With DFT (r2SCAN), we obtain for the La-Ag-Pb-Al compound LaAgPb<sub>2</sub>Al (space group I-4m2, no. 119) (cell parameters taken from LaAgGa<sub>2</sub>Al) a DOS within ~0.2 eV of E<sub>F</sub> of 0.400 states/eV per atom.